Task: estimate the HSE06+SOC result for valence-band holes in Ca4SSb2 (space group No. 122).
Answer: absolute Seebeck coefficient S(T = 900 K) at doping level N = 1e+18 cm⁻³ 577 uV/K, absolute Seebeck coefficient S(T = 900 K) at doping level N = 1e+19 cm⁻³ 381 uV/K, absolute Seebeck coefficient S(T = 900 K) at doping level N = 1e+20 cm⁻³ 205 uV/K and absolute Seebeck coefficient S(T = 900 K) at doping level N = 1e+21 cm⁻³ 73 uV/K